DFT results

When BiMg₂O₂(AsO₄) (Cmcm) is calculated with an independent-particle absorption spectrum (r²SCAN, shifted to HSE06's gap), the calculated height of the onset of absorption above the band gap is 0.14 eV, the birefringence at 589 nm is 0.080 and the refractive index at 589 nm is 1.89.

When alpha-GaN is calculated with an independent-particle absorption spectrum (r²SCAN, shifted to HSE06's gap), the calculated height of the onset of absorption above the band gap is 0.02 eV, the birefringence at 589 nm is 0.028 and the refractive index at 589 nm is 2.29. In experiments on it, the refractive index is 2.6 (at 400 nm).

When Mg2CdTe3 (Cc) (gap: HSE06, wavelength: 589, thickness: 30) is calculated with an independent-particle absorption spectrum (r²SCAN, shifted to HSE06's gap), the calculated height of the onset of absorption above the band gap is 0.04 eV, the refractive index at 589 nm is 2.58 and the birefringence at 589 nm is 0.011.

We ran an independent-particle absorption spectrum (r²SCAN+rVV10, shifted to HSE06's gap) on Ti₃GeO₈ (Cmmm) (gap: HSE06, wavelength: 589, thickness: 500) and found that its calculated height of the onset of absorption above the band gap is 0.64 eV, its refractive index at 589 nm is 2.43 and its birefringence at 589 nm is 0.175.

When KTaO3 (Pm-3m) is calculated with an independent-particle absorption spectrum (r²SCAN, shifted to HSE06's gap), the calculated height of the onset of absorption above the band gap is 0.66 eV, the birefringence at 589 nm is 0.000 and the refractive index at 589 nm is 2.18. In the lab, KTaO3 (Pm-3m) shows a refractive index of 2.24 (cubic perovskite, single crystal, paraelectric phase).

When MgV₁₃O₁₈ (P1) (gap: own, wavelength: 227, thickness: 500) is calculated with r²SCAN+U, the calculated height of the onset of absorption above the band gap is 0.02 eV, the calculated Kane energy of the transition across the least direct gap is 0.02 eV, the refractive index at 227 nm is 2.22 and the birefringence at 227 nm is 0.091.

When LuYO₂(O₂) (Cm) (gap: HSE06, wavelength: 589, thickness: 500) is calculated with an independent-particle absorption spectrum (r²SCAN, shifted to HSE06's gap), the calculated height of the onset of absorption above the band gap is 0.26 eV, the refractive index at 589 nm is 1.94 and the birefringence at 589 nm is 0.130.

When ordered Sb₂Se₀.₇₅S₂.₂₅ (P1̄) is calculated with an independent-particle absorption spectrum (r²SCAN, shifted to HSE06's gap), the calculated height of the onset of absorption above the band gap is 0.09 eV, the birefringence at 589 nm is 1.180 and the refractive index at 589 nm is 4.75.

When BeZnSi₂P₄ (I4̄) is calculated with an independent-particle absorption spectrum (r²SCAN+rVV10, shifted to HSE06's gap), the calculated height of the onset of absorption above the band gap is 0.99 eV, the birefringence at 589 nm is 0.030 and the refractive index at 589 nm is 3.23.

We ran r2SCAN on Li₂Mg₃Si₂ (R3m) (gap: own, wavelength: 589, thickness: 500) and found that its calculated height of the onset of absorption above the band gap is 1.00 eV, its calculated Kane energy of the transition across the least direct gap is 0.08 eV, its refractive index at 589 nm is 4.54 and its birefringence at 589 nm is 0.112.

We ran an independent-particle absorption spectrum (r²SCAN, shifted to HSE06's gap) on α-Li₃BN₂ (gap: HSE06, wavelength: 589, thickness: 500) and found that its calculated height of the onset of absorption above the band gap is 0.57 eV, its refractive index at 589 nm is 1.96 and its birefringence at 589 nm is 0.119.

When γ-In2Se3 (P61) is calculated with an independent-particle absorption spectrum (r²SCAN, shifted to HSE06's gap), the calculated height of the onset of absorption above the band gap is 0.15 eV, the birefringence at 589 nm is 0.195 and the refractive index at 589 nm is 2.97.

We ran an independent-particle absorption spectrum (r²SCAN, shifted to HSE06's gap) on La7Nb3W4O30 (P-1) and found that its calculated height of the onset of absorption above the band gap is 0.08 eV, its birefringence at 589 nm is 0.149 and its refractive index at 589 nm is 2.21.

When V4O5(PO4)2 (P1) (gap: HSE06, wavelength: 365, thickness: 500) is calculated with an independent-particle absorption spectrum (r²SCAN+U, shifted to HSE06's gap), the calculated height of the onset of absorption above the band gap is 0.10 eV, the refractive index at 365 nm is 2.37 and the birefringence at 365 nm is 0.592.

We ran an independent-particle absorption spectrum (r²SCAN, shifted to HSE06's gap) on AuInSe₂ (I4̄2m) (gap: HSE06, wavelength: 248, thickness: 500) and found that its calculated height of the onset of absorption above the band gap is 0.42 eV, its refractive index at 248 nm is 3.12 and its birefringence at 248 nm is 0.399.

We ran an independent-particle absorption spectrum (r²SCAN, shifted to G0W0's gap) on ordered MgTe₀.₇₅Se₀.₂₅ (P4̄m2) and found that its calculated height of the onset of absorption above the band gap is 0.06 eV, its birefringence at 589 nm is 0.011 and its refractive index at 589 nm is 2.20.